Computed values

Cu2Al2O5 (Pna21, orthorhombic) was studied in r2SCAN+U, where its G equals 100 GPa and its modulus of elasticity in tension equals 258 GPa.

Within r2SCAN, K4ZnO3 (P-1, triclinic) is found to have a G of 11 GPa and a modulus of elasticity in tension of 30 GPa.

Within r2SCAN+rVV10, Ga4SbAs3 (P-43m, cubic) is found to have a G of 43 GPa and a modulus of elasticity in tension of 107 GPa.

KBiO3 (Fd-3m, cubic) was studied in r2SCAN, where its G equals 55 GPa and its modulus of elasticity in tension equals 138 GPa.

YRh2In (Fm-3m, cubic) was studied in r2SCAN, where its G equals 59 GPa and its modulus of elasticity in tension equals 156 GPa.

Within r2SCAN, LuHfN2 (R-3m, rhombohedral) is found to have a G of 179 GPa and a modulus of elasticity in tension of 429 GPa.

Within r2SCAN+U, Ba2Cu(AsO4)2 (C2/m, monoclinic) is found to have a G of 22 GPa and a modulus of elasticity in tension of 58 GPa.

In2W3O12 (Ia-3d, cubic) was studied in r2SCAN, where its G equals 23 GPa and its modulus of elasticity in tension equals 58 GPa.

Ti3W2C4N (P63mc, hexagonal) was studied in r2SCAN, where its G equals 227 GPa and its modulus of elasticity in tension equals 551 GPa.

Fe3Si4O10(OH)2 (P1, triclinic) was studied in r2SCAN+U+rVV10, where its G equals 26 GPa and its modulus of elasticity in tension equals 70 GPa.

Within r2SCAN+rVV10, KTlLa2Se4 (P2/m, monoclinic) is found to have a G of 22 GPa and a modulus of elasticity in tension of 55 GPa.

Within r2SCAN, CsV7O16 (P-4, tetragonal) is found to have a G of 17 GPa and a modulus of elasticity in tension of 43 GPa.